DFT results

monoclinic AlGaP2 (space group Cm, No. 8), under uniaxial strain of -1.2% in the [010] direction
functional: r2SCAN
hole effective mass (harmonic mean over directions): 0.370 mₑ
E_strain: 1.326 meV per atom
uniaxial stress σ (positive in tension): -1.740 GPa